Simulation summary

crystal & case & method & remark & segregation energy E_seg (zero: solute substituting in bulk RuAl, negative: bound) [eV] \\
\hline
Ni-for-Al substitution at the Σ7 (321)[1̄11] STGB of CsCl-type RuAl & replacing the most tightly squeezed aluminum atom, one solute atom for every 1.00 nm² & r2SCAN meta-GGA & not checked against measurements & -0.26 \\